DFT results

We ran r2SCAN on ScW2Mo8 [C2/m, no. 12] and found that its reflectance (λ = 450 nm) is 57 %, its reflectance (λ = 550 nm) is 60 %, its reflectance (λ = 633 nm) is 61 % and its reflectance (λ = 650 nm) is 62 %.
When Ni5SnS [P4/mmm] is calculated with r2SCAN, the reflectance (λ = 450 nm) is 48 %, the reflectance (λ = 550 nm) is 57 %, the reflectance (λ = 633 nm) is 59 % and the reflectance (λ = 650 nm) is 59 %.
When Nb8PdSi2Sb4 [I-42m, no. 121] is calculated with r2SCAN, the reflectance (λ = 450 nm) is 49 %, the reflectance (λ = 550 nm) is 53 %, the reflectance (λ = 633 nm) is 54 % and the reflectance (λ = 650 nm) is 54 %.
We ran r2SCAN+rVV10 on KYbSe2 (potassium ytterbium selenide) [R-3m, no. 166] and found that its reflectance (λ = 450 nm) is 19 %, its reflectance (λ = 550 nm) is 13 %, its reflectance (λ = 633 nm) is 10 % and its reflectance (λ = 650 nm) is 9 %.